K2Hf2S5 in C2/c by r2SCAN+rVV10 -> potassium 3p occupation number per atom 6.0, occupied K 3p band center relative to the valence band maximum -12.65 eV, hafnium 5d occupation number per atom 2.6, sulfur 3p occupation number per atom 4.8, occupied S 3p band center relative to the valence band maximum -1.72 eV
ZrTiPt2Sn2 in Pm by DFT (r2SCAN) -> zirconium 4d occupation number per atom 3.0, occupied Zr 4d band center relative to the valence band maximum -2.28 eV, titanium 3d occupation number per atom 2.8, occupied Ti 3d band center relative to the valence band maximum -1.61 eV, platinum 5d occupation number per atom 8.9, occupied Pt 5d band center relative to the valence band maximum -3.91 eV
YHf2Fe9 in R-3m by DFT (r2SCAN) -> yttrium 4d occupation number per atom 2.4, centroid of the occupied Y 4d PDOS (E_F = 0) -2.29 eV, hafnium 5d occupation number per atom 3.1, centroid of the occupied Hf 5d PDOS (E_F = 0) -2.27 eV, iron 3d occupation number per atom 6.8, centroid of the occupied Fe 3d PDOS (E_F = 0) -2.31 eV
Sn3Sb8 in R-3m by r2SCAN+rVV10 -> tin 5s occupation number per atom 1.7, centroid of the occupied Sn 5s PDOS (E_F = 0) -6.86 eV, tin 5p occupation number per atom 2.2, centroid of the occupied Sn 5p PDOS (E_F = 0) -3.65 eV, antimony 5s occupation number per atom 1.7, centroid of the occupied Sb 5s PDOS (E_F = 0) -9.50 eV
La3Cu4Zn4 in Immm by DFT (r2SCAN) -> lanthanum 5d occupation number per atom 2.6, centroid of the occupied La 5d PDOS (E_F = 0) -2.10 eV, lanthanum 4f occupation number per atom 0.2, centroid of the occupied La 4f PDOS (E_F = 0) -1.54 eV, copper 3d occupation number per atom 9.7, centroid of the occupied Cu 3d PDOS (E_F = 0) -3.22 eV
LaVF6 in Fm-3m by r2SCAN+U -> fluorine 2p occupation number per atom 5.5, occupied F 2p band center relative to the valence band maximum -4.60 eV
Pb2MnAlS5 in Cmc21 by DFT (r2SCAN) -> sulfur 3p occupation number per atom 4.7, occupied S 3p band center relative to the valence band maximum -2.74 eV
C16H10AuN6NaS6 in P21/c by r2SCAN+rVV10 -> gold 5d occupation number per atom 9.1, occupied Au 5d band center relative to the valence band maximum -5.02 eV, carbon 2p occupation number per atom 2.7, occupied C 2p band center relative to the valence band maximum -5.87 eV, nitrogen 2p occupation number per atom 3.6, occupied N 2p band center relative to the valence band maximum -4.45 eV
C12H11CdCl2N5O3 in P-1 by r2SCAN+rVV10 -> nitrogen 2p occupation number per atom 3.0, occupied N 2p band center relative to the valence band maximum -5.51 eV, hydrogen 1s occupation number per atom 0.7, occupied H 1s band center relative to the valence band maximum -6.12 eV, chlorine 3p occupation number per atom 5.7, occupied Cl 3p band center relative to the valence band maximum -1.82 eV
RbEuBeF6 in P21/m by DFT (r2SCAN) -> fluorine 2p occupation number per atom 5.6, occupied F 2p band center relative to the valence band maximum -2.49 eV
Sr2YZrO6 in P21/c by DFT (r2SCAN) -> yttrium 4d occupation number per atom 1.2, centroid of the occupied Y 4d PDOS (E_F = 0) -1.98 eV, zirconium 4d occupation number per atom 1.8, centroid of the occupied Zr 4d PDOS (E_F = 0) -2.41 eV, oxygen 2p occupation number per atom 5.0, centroid of the occupied O 2p PDOS (E_F = 0) -1.35 eV
ordered Ga0.25Al0.75Sb in P-43m by r2SCAN+rVV10 -> antimony 5p occupation number per atom 3.6, occupied Sb 5p band center relative to the valence band maximum -2.66 eV
CeCuNpS4 in P21/m by DFT (r2SCAN) -> neptunium 5f occupation number per atom 4.2, centroid of the occupied Np 5f PDOS (E_F = 0) -0.63 eV, sulfur 3p occupation number per atom 4.6, centroid of the occupied S 3p PDOS (E_F = 0) -3.55 eV
Li3PaPu2Te6 in C2/m by r2SCAN+rVV10 -> tellurium 5s occupation number per atom 1.6, centroid of the occupied Te 5s PDOS (E_F = 0) -11.48 eV, tellurium 5p occupation number per atom 4.6, centroid of the occupied Te 5p PDOS (E_F = 0) -3.10 eV
La2Pt6AlGe in C2/m by DFT (r2SCAN) -> lanthanum 5d occupation number per atom 1.8, centroid of the occupied La 5d PDOS (E_F = 0) -3.17 eV, lanthanum 4f occupation number per atom 0.2, centroid of the occupied La 4f PDOS (E_F = 0) -2.40 eV, platinum 5d occupation number per atom 9.0, centroid of the occupied Pt 5d PDOS (E_F = 0) -3.52 eV
TiV3Al2C2 in P3m1 by DFT (r2SCAN) -> titanium 3d occupation number per atom 2.9, centroid of the occupied Ti 3d PDOS (E_F = 0) -2.47 eV, vanadium 3d occupation number per atom 3.9, centroid of the occupied V 3d PDOS (E_F = 0) -2.54 eV, aluminum 3p occupation number per atom 2.3, centroid of the occupied Al 3p PDOS (E_F = 0) -3.25 eV